First-principles data

A neutral silicon-site vacancy (VSi) in Ta2Si (space group I4/mcm, tetragonal) (Si-rich) was studied in DFT (r2SCAN), where its energy of formation equals 3.64 eV. Within r2SCAN+rVV10, a neutral gold-site vacancy (VAu) in AuSnTe (space group P213, cubic) (Au-rich) is found to have an energy of formation of 0.90 eV. Within DFT (r2SCAN), a neutral Sr vacancy in Sr2CaBN3 (space group P4/mmm) (Sr-rich) is found to have an energy of formation of 3.28 eV. Within DFT (r2SCAN), a neutral scandium-site vacancy (VSc) in Sc6IrTe2 (space group P-62m, hexagonal) (Wyckoff position 3f at (0.39, 0, 0), in the Sc-rich limit) is found to have an energy of formation of 0.98 eV. A neutral S vacancy in Bi2O2S (space group Pnnm) (S-rich) was studied in DFT (r2SCAN), where its energy of formation equals 2.09 eV. Within DFT (r2SCAN), a neutral Fe vacancy in BaFe2P2 (space group I4/mmm) (Fe-rich) is found to have an energy of formation of 1.28 eV. Within r2SCAN+rVV10, a neutral nickel-site vacancy (VNi) in La2NiBi (space group Pnma, orthorhombic) (Ni-rich) is found to have an energy of formation of 1.00 eV. A neutral silicon-site vacancy (VSi) in Ag2HgSiSe4 (space group I-42m, tetragonal) (Si-rich) was studied in r2SCAN+rVV10 (remark: ends as another defect, in which one Se atom has moved into the empty site), where its energy of formation equals 3.14 eV.